rVV10 predicts that a sheet of BaV2F12 (space group P1) (1 layer) has a conduction band minimum below the vacuum level of 7.1 eV.
PET-OMAD-S (machine-learned potential) predicts that the (010) face of CuGeNO (space group Pmc2_1) (13.5 Å film) has a surface energy per unit area of 1.4 J/m^2.
HSE06 gives Ga substituting for Zn in Y3Zn (space group P4/mmm) (1 in 8) an energy of substitution of -0.6 eV.
RS-DDH gives YNa2KCl6 (space group R3) a calculated largest gap near E_F of 8.754 eV and a calculated energy gap between occupied and unoccupied states of 8.754 eV.
SOGGA predicts that NiPd2 (space group Immm) has a net magnetic moment μ of 0.5 μB per atom.
r2SCAN gives CoFe2Mn (space group Pmm2) an atomic volume of 12 Å3/atom.
rVV10 gives a sheet of MnSn2O2Cl2 (space group C2/m) (1 layer) (remark: not the ground state) a cleaving energy of 0.4 J/m^2.
r2SCAN gives the (010) face of Co2La2Ge2N (space group C2/m) (7.9 Å film) a density of states within about 0.2 eV of the Fermi energy of 0.776 states/eV per atom.
HSE06 predicts that the (100) face of GaIn2As3 (space group Cmc2_1) (8.2 Å film) has a surface energy per unit area of 0.5 J/m^2.
r2SCAN predicts that a selenium dopant on a tellurium site in InLa5Te4 (space group I4/m) (1 in 16) has a density of states within about 0.4 eV of the Fermi energy of 0.486 states/eV per atom.
LDA gives a chlorine dopant on an oxygen site (4-fold site) in Cu2CaO3 (space group Pmmn) (1 in 24) (remark: doubtful: it includes the strain energy of another functional's geometry) an energy of substitution of 2.2 eV.
HSE06 predicts that the (100) face of Sr4Sb2N (space group I4/mmm) (12.6 Å film) has a calculated band gap of 0.0 eV.
PBEsol gives the (11-20) face of Ga2In3P2Sb3 (space group R3m) (4.3 Å film) a VBM depth below vacuum of 5.1 eV.
r2SCAN gives a neutral missing tellurium atom (next to 2 Cd and 2 Mg) in Cd3Mg3Se4Te2 (space group P1) (24-atom cell) an average displacement of first-nearest-neighbor atoms away from the defect site of -0.025 angstrom and a maximum displacement of a host atom from its unrelaxed position of 1.135 angstrom.
PBEsol predicts that Cu2GaAlTe4 (space group Fmm2) has an atomic volume of 27 Å3/atom.
r2SCAN predicts that a neutral missing gallium atom in GaInSc2N4 (space group R3m) (32-atom cell) (remark: doubtful: the moment doesn't fit the electron count, so bands are partly filled on this k-mesh) has a net spin magnetization integrated over the cell of 2.392 μB and a largest single-site spin moment (m_max) of 0.531 μB.
MACE-MPA-0 (machine-learned potential) predicts that a nitrogen dopant on a phosphorus site in CdGeP2 chalcopyrite (1 in 16) has an energy of substitution of 0.7 eV.
HSE06 predicts that a (010) film of Ba3IrO6 (about 12 Å thick (on the ordered crystal's own axes)) (remark: not the ground state) has a largest single-site spin moment (m_max) of 1.447 μB.
r2SCAN gives the (0001) face of Zr3N2 (space group R-3c) (5.2 Å film) a density of states within about 0.2 eV of the Fermi energy of 0.980 states/eV per atom.
GAM gives CsZnTlF4 (space group Fmm2) a m_e* of 0.60 m_0.
PET-OMat-S+D3(BJ) (machine-learned potential) predicts that a neutral missing aluminum atom (next to 2 As and 2 P) in Al3GaP2As2 (space group P-4m2) (32-atom cell, from the pure elements) has a defect formation energy of 4.4 eV.
r2SCAN predicts that a (11-20) film of Ni3GeSi (about 8 Å thick (on the ordered crystal's own axes)) has a density of states within about 0.2 eV of the Fermi energy of 0.501 states/eV per atom.
GAM gives SnIn7La4Ca2Sr2 (space group R-3m) (far pair) a density of states within about 0.4 eV of the Fermi energy of 0.852 states/eV per atom.
LDA predicts that a free-standing 2D crystal of Mo3S5Te (remark: doubtful) has a conduction band minimum below the vacuum level of 3.9 eV.